Simulation summary

short-circuited Rh(111)/Hf₀.₅Zr₀.₅O₂(111)/Rh(111) capacitor with the film in the ferroelectric Pca2_1 phase, 6 cation planes thick, ordered alloy, fcc Rh strained to fit the film, abrupt single-domain model, polarization counted from cubic fluorite, with 1/2 O removed and 1/2 N added for each outermost cation at its top interface, polarized away from the top interface, at the interface that the polarization points toward / r2SCAN+rVV10 (remark: not checked against measurements) / area-normalised count of contacts from film oxygen to electrode rhodium 6.6 per nm² / shortest O(film)–Rh(electrode) distance 2.01 Å / avg. contact length, film O to electrode Rh 2.06 Å / area-normalised count of contacts from film zirconium to electrode rhodium 17.7 per nm² / shortest Zr(film)–Rh(electrode) distance 2.85 Å / avg. contact length, film Zr to electrode Rh 3.35 Å